Computed values

MEAM (force field) run on tetragonal CoFe2MnNi2 [P4mm] finished: average volume per atom = 11.5 Å^3/atom